Calculated properties

Crystal; Symmetry; Method; net spin moment [μ_B/atom]
WCrO4; #71; r²SCAN; 0.00